DFT results

| Crystal | Symmetry | Method | Result |
|---|---|---|---|
| BaPdAs (10$\bar{1}$2) | P6$_3$/mmc | r2SCAN meta-GGA | work function Φ 3.44 eV |
| NiPt2Zn | P4/mmm | DFT (PBE) | formation energy per atom -0.31 eV/atom |